Calculated properties

compound	system	method	remark	ZPL position for hole capture by a center of charge -2 [eV]	Franck–Condon shift for hole capture at charge -2 [eV]	mean phonon energy ħω for hole capture at q = -2 [meV]	lower-bound estimate of the Huang–Rhys parameter S for hole trapping in charge state -2	classical energy barrier for hole capture by multiphonon emission at charge -2 [eV]	PL peak position for radiative hole capture by the -2 charge state [eV]
tetragonal HfO2	chromium at the hafnium position	DD-RSH-CAM	this method missed its lab check on levels	4.66	1.90	51	37.3	1.00	2.76